Simulation summary

- a 5-atom Ru cluster on α-cristobalite SiO2(101) with 4.9 NH2 per nm², unreacted with the surface: r²SCAN+rVV10 (remark: this method missed its lab check; may include a change of the surface itself; the surface is metastable, as it has a lower form) energy of the heaped or upright form less the flat-lying form -1.94 eV
- a 5-atom In cluster on Si(111), with one H on each top Si atom, unreacted with the surface: DFT-PBEsol (remark: the same calculation in r2SCAN+rVV10 missed its lab check; a larger cell may hold a lower, longer shape; rests on an intact structure that is metastable against reacting with the surface; the flat form may be barely stable, or a saddle) energy of the heaped or upright form less the flat-lying form -0.32 eV
- 3-atom Ni cluster on a free-standing MoS₂ monolayer with 1/16 of the top-layer S atoms removed, unreacted adsorbed state: r²SCAN+rVV10 (remark: this method missed its lab check) energy of the heaped or upright form less the flat-lying form 1.34 eV
- Mo_4 cluster on hydroxylated α-Al₂O₃(0001) with 15.3 bridging OH groups per nm², unreacted adsorbed state: rev-vdW-DF2 (remark: the same calculation in r2SCAN+rVV10 missed its lab check; the flat form isn't level) energy of the heaped or upright form less the flat-lying form -0.23 eV
- a 2-atom Co cluster on θ-TaN(0001), with a full layer of NH in the places of the next N, unreacted with the surface: r²SCAN+rVV10 (remark: this method missed its lab check; rests on an intact structure that is metastable against reacting with the surface; the program warned about an electronic state; the slab's magnetism may be an artefact; an idealized termination) energy of the heaped or upright form less the flat-lying form -0.37 eV
- Zn_6 cluster on the clean Ti-terminated TiN(111) surface, unreacted adsorbed state: DFT-PBEsol (remark: the same calculation in r2SCAN+rVV10 missed its lab check; a larger cell may hold a lower, longer shape; the slab's magnetism may be an artefact) energy of the heaped or upright form less the flat-lying form 0.86 eV
- 5-atom In cluster on Ru(0001), with a full layer of H in fcc hollows, unreacted adsorbed state: RPBE (remark: the same calculation in r2SCAN+rVV10 missed its lab check; a larger cell may hold a lower, longer shape) energy of the heaped or upright form less the flat-lying form 0.32 eV
- cluster of 5 Mo atoms on a WSe₂ monolayer, unreacted adsorbed state: DFT-PBEsol (remark: the same calculation in r2SCAN+rVV10 missed its lab check) energy of the heaped or upright form less the flat-lying form -1.77 eV